We ran ωB97M-V on a saddle from the learned potential OrbMol-v2 on the gas-phase oxidative addition TaHCp2 + SiH4 → TaH2(SiH3)Cp2 (remark: not checked against measurements; DFT didn't confirm this saddle; strong spin-orbit coupling is left out) and found that its E(TS2) − E(separated reactants), triplet path, step 2 of 2 is 81.2 kJ mol⁻¹.
When the gas-phase oxygen atom transfer reaction MoBr4 + N2O → MoOBr4 + N2 is calculated with ωB97M-V on a saddle from the learned potential OrbMol-v2 (remark: not checked against measurements; DFT didn't confirm this saddle; a far lower saddle may exist), the transition-state electronic energy relative to the separated reactants, triplet path is 148.0 kJ mol⁻¹.
We ran ωB97M-V on a saddle from the learned potential OrbMol-v2 on the gas-phase oxidative addition of HI to MoI4 to form MoHI5 (remark: not checked against measurements; DFT didn't confirm this saddle) and found that its relative electronic energy ΔE of the singlet TS (separated reactants as zero) is 121.9 kJ mol⁻¹.
When the gas-phase ligand exchange IrHF5 + BH3 → IrH2F4 + BH2F is calculated with PW6B95-D3(BJ) on a saddle from the learned potential OrbMol-v2 (remark: not checked against measurements; DFT didn't confirm this saddle; strong spin-orbit coupling is left out), the relative electronic energy of the doublet TS (separated reactants = 0) is 29.4 kJ mol⁻¹.
We ran ωB97M-V on a saddle from the learned potential OrbMol-v2 on the gas-phase insertion SnCl4 + SiHCl → Sn(SiHCl2)Cl3 (remark: not checked against measurements; DFT didn't confirm this saddle) and found that its relative electronic energy ΔE of the singlet TS (separated reactants as zero) is -24.3 kJ mol⁻¹.